Calculated properties

rev-vdW-DF2 on r²SCAN+rVV10 geometries gives the reaction Si-CH3 + NH3 → Si-NH2 + CH4 of one molecule with one Si-CH3 bond in low-k organosilicate glass (SiCOH) with a 2:3 CH3:Si ratio (Si₂₇C₁₈O₄₅H₅₄ supercell) (single site chosen for a low-energy transition state: bond length 1.83 Å, Si under attack with 3 O and 1 C neighbors, departing C with 3 H and 1 Si neighbors and angles to the bond of 110°, 110° and 112°) (remark: barely checked against measurements; the glass is a bond-switching model; probably about 0.2 eV too low, to judge by coupled cluster on molecules) a transition state energy E_TS (referenced to the free gas and pristine glass) of 1.70 eV and a transition-state energy above the molecule's lowest state beside the bond of 1.36 eV.
ωB97M-V//r²SCAN+rVV10 predicts that the reaction N-H* + Ti(NMe2)4 → N-Ti(NMe2)3* + HNMe2 (Ti(NMe2)4 = tetrakis(dimethylamido)titanium) at a full inhibitor layer of acetylacetone (enol) (bound by Hacac + NH2* → C5H7O2* + NH3; 3.4 per nm²) on amorphous Si₃N₄ film surface with NH₂ and NH site densities of 4.3 and 4.3 nm⁻², respectively (slab cell with a surface area of 1.16 nm²) (remark: not checked against measurements; from a constrained structure, not a true saddle; its edge-sharing tetrahedra may be unusually reactive; one patch of a glass that a learned potential made; the slab has a lower form) has an apparent activation energy relative to the separated reactants of 6.29 eV, an activation barrier from the adsorbed state of 7.11 eV and a ΔE_TS = E_TS(with inhibitor) − E_TS(without inhibitor), best site on each surface of 6.63 eV.
r²SCAN+rVV10 predicts that the reaction O-H* + Ru(tmm)(CO)3 → O-Ru(CO)3(tmm·H)* (Ru(tmm)(CO)3 = tricarbonyl(trimethylenemethane)ruthenium) at a full inhibitor layer of bis(dimethylamino)dimethylsilane (bound by SiMe2(NMe2)2 + H* → SiC4H12N* + C2H7N; 2.3 per nm²), less one molecule per cell, on hydroxylated m-ZrO₂(-111) with 4.5 bridging OH/nm² (slab cell with a surface area of 1.33 nm²) (remark: not checked against measurements) has an apparent activation energy relative to the separated reactants of 0.28 eV, an activation barrier from the adsorbed state of 1.29 eV, a ΔE_TS = E_TS(with inhibitor) − E_TS(without inhibitor), best site on each surface of 0.06 eV and a reaction energy from the separated reactants to the adsorbed products of -0.29 eV.
rev-vdW-DF2//r²SCAN+rVV10 predicts that the reaction C2H5O* + H2 → EtOH + H* at a full inhibitor layer of ethanol (bound by EtOH → C2H5O* + ½ H2; 6.7 per nm²) on clean W(110) (slab cell with a surface area of 1.48 nm²) (remark: r2SCAN+rVV10 missed its lab check on layers' densities and losses; a barrierless path may exist; the saddle may be that of another motion) has an apparent activation energy relative to the separated reactants of 0.43 eV and a maximum barrier from a local minimum on the reaction path of 1.57 eV.
optB88-vdW//r²SCAN+rVV10 gives the reaction O-H* + Hf(NEtMe)4 → O-Hf(NEtMe)3* + HNEtMe (Hf(NEtMe)4 = tetrakis(ethylmethylamido)hafnium) at a full inhibitor layer of acetic acid (bound by AcOH + OH* → C2H3O2* + H2O; 3.4 per nm²), less one molecule per cell, on amorphous SiO2 with 4.1 OH per nm² (1.45 nm² cell) (remark: not checked against measurements; from a constrained structure, not a true saddle; one patch of a glass that a learned potential made; the slab has a lower form) an apparent activation energy relative to the separated reactants of -1.22 eV and an activation barrier from the adsorbed state of 0.00 eV.
rev-vdW-DF2//r²SCAN+rVV10 predicts that the reaction [C5H9O2]* + Ru(tmm)(CO)3 → [C5H9O2]Ru(tmm)(CO)2* + CO (Ru(tmm)(CO)3 = tricarbonyl(trimethylenemethane)ruthenium) at a full inhibitor layer of pivalic acid (bound by tBuCOOH → C5H9O2* + ½ H2; 3.4 per nm²) on clean Cu(111) (slab cell with a surface area of 1.48 nm²) (remark: not checked against measurements; a higher saddle may lie on the way; an unconfirmed saddle) has an apparent activation energy relative to the separated reactants of 2.62 eV and an activation barrier from the adsorbed state of 3.02 eV.
optB88-vdW//r²SCAN+rVV10 gives the reaction benzotriazole → C6H4N3* + H* (by N-H scission) on amorphous Al₂O₃ surface bearing 7.2 OH groups per nm² (slab cell with a surface area of 1.11 nm²) (remark: r2SCAN+rVV10 missed its lab check on barriers; a higher saddle may lie on the way; one patch of a glass that a learned potential made; other bonds change too; the slab has a lower form) an apparent activation energy relative to the separated reactants of -0.95 eV.
rev-vdW-DF2 on r²SCAN+rVV10 geometries gives the reaction Si-N + H2 → Si-H + H-N of one molecule with one Si-N bond in Si-rich a-SiN:H with 13 at.% H (Si₅₂N₅₆H₁₆ model) (single typical site: bond length 1.71 Å, Si under attack with 4 N neighbors, departing N with 3 Si neighbors and angles to the bond of 105° and 117°) (remark: barely checked against measurements; the glass is a bond-switching model; other bonds change too; probably about 0.2 eV too low, to judge by coupled cluster on molecules; the attacked bond doesn't fully break) a transition state energy E_TS (referenced to the free gas and pristine glass) of 2.27 eV and a transition-state energy above the molecule's lowest state beside the bond of 2.34 eV.
PBE0-D3(BJ) on r²SCAN+rVV10 geometries predicts that the reaction Si-O + H2O → Si-OH + H-O of one molecule with one Si-O bond in BSG (Si₃₀B₈O₇₂, B:Si = 4:15) (a single typical 1.63 Å bond between the attacked Si (bound to 4 O) and the leaving O (bound to 2 Si, bond angle 124°)) (remark: barely checked against measurements; the glass is a bond-switching model; probably about 0.2 eV too low, to judge by coupled cluster on molecules; a higher saddle may lie on the way) has a transition state energy E_TS (referenced to the free gas and pristine glass) of 1.32 eV and a transition-state energy above the molecule's lowest state beside the bond of 1.84 eV.
r²SCAN+rVV10 predicts that the reaction [C4H10O3P]* + HfI4 → I* + [C4H10O3P]HfI3* at a full inhibitor layer of butylphosphonic acid (bound by BuPO3H2 → PC4H10O3* + ½ H2; 5.7 per nm²), less one molecule per cell, on clean Ru(0001) (slab cell with a surface area of 1.57 nm²) (remark: not checked against measurements; includes a rearrangement of the surface; the reference layer relaxed to a lower form; the top may be a constrained point on the way into the layer) has an apparent activation energy relative to the separated reactants of 0.98 eV.
r²SCAN+rVV10 gives the reaction [C5H4N]* + Ru(tmm)(CO)3 → [C5H4N]Ru(tmm)(CO)2* + CO (Ru(tmm)(CO)3 = tricarbonyl(trimethylenemethane)ruthenium) at a full inhibitor layer of pyridine (bound by pyridine → C5H4N* + H*; 3.8 per nm²) on bare C54 TiSi₂(001) surface (slab cell with a surface area of 1.57 nm²) (remark: not checked against measurements; from a constrained structure, not a true saddle; the slab has a lower form) an apparent activation energy relative to the separated reactants of 3.63 eV and an activation barrier from the adsorbed state of 4.32 eV.
rev-vdW-DF2//r²SCAN+rVV10 predicts that the reaction [C6H5N]H* + Ru(EtCp)2 → [C6H5N]Ru(EtCp)* + EtCpH (Ru(EtCp)2 = bis(ethylcyclopentadienyl)ruthenium) at a full inhibitor layer of aniline (bound by aniline + OH* → C6H6N* + H2O; 3.9 per nm²) on amorphous Ta₂O₅ surface bearing 4.7 OH groups per nm² (slab cell with a surface area of 1.27 nm²) (remark: not checked against measurements; a higher saddle may lie on the way; a spectator ligand has slipped on or left its metal; an unconfirmed saddle; one patch of a glass that a learned potential made; the slab has a lower form) has an apparent activation energy relative to the separated reactants of 3.22 eV and an activation barrier from the adsorbed state of 3.87 eV.